Calculated properties

Crystal; System; Theory; Remark; Result
amorphous oxide with a metal composition of In:Ga:Zn = 2:1:2; "In atom (neighbours O at 2.11, 2.19, 2.20, 2.20, 2.21 and 2.62 Å; nearest metal Zn at 3.09 Å; 4.89 Å from the defect) at an O vacancy (charge +1; the missing O was bonded to 2 In and 2 Zn; nearest metals In at 2.3 Å, In at 2.3 Å, Zn at 2.7 Å, Zn at 3.1 Å and In at 3.7 Å)"; LAK on r2SCAN geometries; "a learned potential made the glass; it may ionize in a larger cell; this form is never the stable one in HSE06"; "net s spin on the atom (in its PAW sphere) 0.009 electrons; net p spin on the atom (in its PAW sphere) 0.002 electrons; net d spin on the atom (in its PAW sphere) 0.000 electrons"
diamond (carbon); substitutional Cl, q = +1, defect density 1×10²⁰ cm⁻³, without phonon-carrier scattering; r2SCAN + T-matrix and Boltzmann transport; this method missed its lab check on dopants that give free carriers; "mean phonon-defect scattering rate (4 THz) 1.7 ns⁻¹; mean phonon-defect scattering rate (6 THz) 12 ns⁻¹; mean phonon-defect scattering rate (8 THz) 64 ns⁻¹; mean phonon-defect scattering rate (12 THz) 410 ns⁻¹; mean phonon-defect scattering rate (16 THz) 240 ns⁻¹; mean phonon-defect scattering rate (24 THz) 160 ns⁻¹"
germanium-I; substitutional As, charge state +1, free-carrier scattering neglected; PBEsol (partly with r2SCAN force constants) + T-matrix and Boltzmann transport; "the same calculation in r2SCAN missed its lab check on dopants that give free carriers; the host's gap nearly or wholly closes in this functional"; "lattice thermal conductivity at 300 K (1e17 defects/cm³) 49.9 W/(m K); lattice thermal conductivity at 300 K (1e18 defects/cm³) 49.9 W/(m K); lattice thermal conductivity at 300 K (1e19 defects/cm³) 49.7 W/(m K); lattice thermal conductivity at 300 K (1e20 defects/cm³) 48.0 W/(m K); lattice thermal conductivity at 300 K (1e21 defects/cm³) 39.7 W/(m K)"
reaction CHCHC* → CHC* + CH* on Si/Ti-terminated C54-TiSi2(131) (axes a < b < c); -; rev-vdW-DF2; this method missed its lab check; activation barrier from the adsorbed reactant 1.17 eV